Calculated properties

Task: estimate the hybrid DFT (HSE06) result for Ga2AlAs2P (P3m1, trigonal).
Answer: effective mass of electrons 0.17 m₀

Q: What does r2SCAN+D3(BJ) give for CO2 (P4_2/mnm, tetragonal) (under 6 GPa pressure)?
A: The effective mass of electrons is 0.81 m₀.